First-principles data

clean Mo(110), band of the C-O stretch of CO bonded to W (2 modes per cell) at the reacting site after the step W(CO)6 → W(CO)5* + CO*, 1.1 nm² surface cell / rev-vdW-DF2 (remark: the product may have lower forms) / avg. bond length (stretching bonds): 1.153 Å
bare InP(110), band of the In-Cl stretch of Cl bonded to In (one mode per cell) at the reacting site after the step HfCl4 → HfCl3* + Cl*, 1.5 nm² cell / DFT (PBEsol) (remark: the product may have lower forms) / avg. bond length (stretching bonds): 2.378 Å
bare p(2x2) Si(100) slab with buckled Si–Si dimers, band of the antisymmetric Si-C stretch of CH3 bonded to Si (mixed with the rock of CH3 bonded to Si; the higher in wavenumber of 2 such; one mode per cell) at the reacting site after the step SiMe3Cl → SiMe3* + Cl*, 1.2 nm² surface cell / r²SCAN+rVV10 (remark: the product may have lower forms) / avg. bond length (stretching bonds): 1.870 Å / longitudinal Cartesian force constant between the bonded atoms: 14.3 eV/Å² / assigned motion's contribution to the vibrational band: 44 %
amorphous SiO2 with 4.1 OH per nm², band of the Si-O stretch of OH bonded to Si (one mode per cell) at the reacting site after the step O-H* + SiPh(OMe)3 → O-SiPh(OMe)2* + MeOH, 1.5 nm² cell / r²SCAN+rVV10 (remark: one small patch, and a learned potential made the glass; the product may have lower forms) / avg. bond length (stretching bonds): 1.607 Å / longitudinal Cartesian force constant between the bonded atoms: 29.8 eV/Å² / assigned motion's contribution to the vibrational band: 72 %
clean Ru(0001), band of the C-O stretch of CO bonded to W (the lower in wavenumber of 2 such; 2 modes per cell) at the reacting site before the step W(CO)5* → W(CO)4* + CO* (earlier: W(CO)6 dissociates at its bond to CO), 1.0 nm² surface cell / r²SCAN+rVV10 / avg. bond length (stretching bonds): 1.146 Å / longitudinal Cartesian force constant between the bonded atoms: 102.1 eV/Å²
bare β-Si3N4(0001), band of the antisymmetric N-C stretch of CH3 bonded to N (mixed with the rock of CH3 bonded to N; one mode per cell) at the reacting site after the step SiMe3(NMe2) → SiMe3* + NMe2*, 1.5 nm² cell / rev-vdW-DF2 (remark: the product may have lower forms) / avg. bond length (stretching bonds): 1.458 Å
OH-terminated amorphous InGaZnO4 (6.9 OH nm⁻²), band of the C-C stretch of CH3 bonded to C (mixed with the skeletal bend at SiH2 bonded to N and O; bend of OH bonded to Ga and In; the 4th highest in wavenumber of 4 such; one mode per cell) at the reacting site before the step O-SiH2(NHtBu)* + H2O → O-SiH2(OH)* + tBuNH2 (earlier: SiH2(NHtBu)2 binds at O-H and loses NHtBu as tBuNH2), 1.2 nm² surface cell / rev-vdW-DF2 (remark: one small patch, and a learned potential made the glass) / avg. bond length (stretching bonds): 1.535 Å
hydroxylated m-HfO2(-111) with 2.3 terminal and 2.3 bridging OH groups per nm², band of the C-H stretch of CH3 bonded to C (the higher in wavenumber of 2 such; one mode per cell) at the reacting site after the step O-H* + AlEt3 → O-AlEt2* + C2H6, 1.3 nm² surface cell / rev-vdW-DF2 (remark: the product may have lower forms) / avg. bond length (stretching bonds): 1.104 Å
clean Co(0001), band of the symmetric Co-Cl stretch of Cl bonded to three Co (mixed with the motion of the slab's own bonds; Mo-Cl stretch of Cl bonded to two Co and Mo; one mode per cell) at the reacting site after the step MoCl5 → MoCl4* + Cl*, 0.8 nm² surface cell / DFT (PBEsol) (remark: the product may have lower forms) / avg. bond length (stretching bonds): 2.269 Å
pristine Ge(001)(2×1), band of the Ge-B stretch of BH2 bonded to two Ge (the lower in wavenumber of 2 such; one mode per cell) at the reacting site after the step BH3(g) → BH2* + H* (at the two atoms of one dimer (bare Ge and bare Ge)), 2.6 nm² surface cell / r²SCAN+rVV10 (remark: other bonds also changed, which the equation doesn't show; the product may have lower forms) / avg. bond length (stretching bonds): 2.162 Å / longitudinal Cartesian force constant between the bonded atoms: 4.2 eV/Å²
hydroxylated α-Al2O3(0001) surface with 15.3 bridging OH groups per nm², band of the O-H stretch of hydrogen-bonded OH bonded to two Al (one mode per cell) at the reacting site after the step O-H* + HfCl4 → O-HfCl3* + HCl, 1.4 nm² surface cell / rev-vdW-DF2 (remark: the product may have lower forms) / avg. bond length (stretching bonds): 0.976 Å
clean Ir(111), band of the C-C stretch of CH bonded to two C and Ir (mixed with the bend of CH bonded to two C and Ir; skeletal bend at Ir bonded to two C and 9 Ir; the lower in wavenumber of 2 such; one mode per cell) at the reacting site before the step C5H5* + H* → CpH (earlier: CpH dissociates at a bond to H), 1.0 nm² surface cell / DFT (PBEsol) / avg. bond length (stretching bonds): 1.477 Å
bare β-Ga2O3(010), band of the symmetric Si-C stretch of CH3 bonded to Si (one mode per cell) at the reacting site after the step SiMe3(NMe2) → SiMe3* + NMe2*, 1.4 nm² cell / r²SCAN+rVV10 (remark: the product may have lower forms) / avg. bond length (stretching bonds): 1.867 Å / longitudinal Cartesian force constant between the bonded atoms: 14.8 eV/Å²
clean Cu(100), band of the antisymmetric C-H stretch of CH3 bonded to Si (6 modes per cell) at the reacting site after the step SiMe3(NMe2) → SiMe3* + NMe2*, 1.0 nm² surface cell / r²SCAN+rVV10 (remark: the product may have lower forms) / avg. bond length (stretching bonds): 1.096 Å / longitudinal Cartesian force constant between the bonded atoms: 29.6 eV/Å²
Si0.25Ge0.75(001) slab with 2×1 reconstruction and H passivation of the remaining surface sites, band of the antisymmetric Si-B stretch of BH2 bonded to two Si (mixed with the motion of the slab's own bonds; one mode per cell) at the reacting site after the step B2H6(g) → BH3* + BH3(g) (at the two atoms of one dimer (bare Si and bare Si)), 2.5 nm² surface cell / DFT (PBEsol) (remark: the product may have lower forms) / avg. bond length (stretching bonds): 2.212 Å